Computed values

We ran r2SCAN on Ni12FeAs3 [No. 123] and found that its site moments (Fe) is 3.25 μB.
When PdNiBa2 [No. 160] is calculated with r2SCAN with spin–orbit coupling, the magnetic anisotropy constant is 0.11 MJ/m³ and the magnetic anisotropy energy is 0.098 meV per magnetic atom.
We ran r2SCAN+U on BaCrP2O8 [No. 12] and found that its bulk over shear modulus is 1.58, its longitudinal sound speed is 5.86 km/s, its transverse sound speed is 3.43 km/s, its mean sound speed is 3.80 km/s, its Debye temperature is 479 K and its minimum lattice thermal conductivity is 1.3 W/(m K).
When CrHgKCl6 [No. 163] is calculated with r2SCAN+U+rVV10, the mean Bader basin volume (K) is 21.4 Å³, the mean Bader basin volume (Hg) is 20.1 Å³, the mean Bader basin volume (Cr) is 9.1 Å³ and the mean Bader basin volume (Cl) is 31.5 Å³.
We ran r2SCAN+U on MoCr2Na3O6 [No. 12] and found that its formation energy is -2.17 eV/atom.
When BiNb6Ta [No. 200] is calculated with r2SCAN, the mean Bader basin volume (Ta) is 19.8 Å³, the mean Bader basin volume (Nb) is 17.7 Å³ and the mean Bader basin volume (Bi) is 24.7 Å³.
When PtIr2Rh9 [No. 123] is calculated with r2SCAN, the absorption of a small sphere in water (400 to 700 nm) is 6.5 μm²/μm³ and the absorption of a small sphere in water (700 to 1350 nm) is 1.5 μm²/μm³.
We ran r2SCAN on ZnFe2Zr2 [No. 71] and found that its bulk modulus is 117 GPa.
We ran r2SCAN on RuTb2Ge2 [No. 12] (remark: metallic, and in good metals electrons carry most of the heat) and found that its bulk over shear modulus is 1.86, its longitudinal sound speed is 4.43 km/s, its transverse sound speed is 2.48 km/s, its mean sound speed is 2.76 km/s, its Debye temperature is 299 K and its minimum lattice thermal conductivity is 0.69 W/(m K).
When Ga2HgPbI8 [No. 12] is calculated with r2SCAN+rVV10, the mean Bader basin volume (Pb) is 27.7 Å³, the mean Bader basin volume (Hg) is 49.9 Å³, the mean Bader basin volume (Ga) is 15.4 Å³ and the mean Bader basin volume (I) is 48.5 Å³.
When chromic anhydride (CrO3) [No. 40] is calculated with r2SCAN, the r2SCAN gap without the coupling is 2.26 eV. Measurements on it find a band gap of 2.0 eV.
When AgScY2N [No. 123] is calculated with r2SCAN, the interband ε2 (0.5 eV) is 27, the interband ε2 (0.75 eV) is 22, the interband ε2 (1 eV) is 19, the interband ε2 (1.25 eV) is 17, the interband ε2 (1.5 eV) is 13 and the interband ε2 (2 eV) is 9.3.
We ran r2SCAN shifted to the HSE06 gap on Cd2PbTl3F9 [No. 164] and found that its onset of direct absorption at 1 per μm is 4.47 eV, its computed onset above band gap is 0.06 eV, its onset of direct absorption at 10 per μm is 5.68 eV, its direct absorption at 589 nm is 0.00 per μm and its efficiency of an ideal solar cell 0.5 μm thick by direct absorption is 0.0 %.
When KV2SbO8 [C2/m] is calculated with r2SCAN, the formation energy is -2.25 eV/atom.
We ran HSE06 on HgErCsS3 [No. 63] (remark: 4f levels left out) and found that its computed band gap is 3.06 eV.
When Bi3CuTi2 [No. 115] is calculated with r2SCAN, the elastic constant (C11) is 136 GPa, the elastic constant (C12) is 75.7 GPa, the elastic constant (C13) is 52.5 GPa, the elastic constant (C33) is 135 GPa, the elastic constant (C44) is 40.3 GPa and the elastic constant (C66) is 74.3 GPa.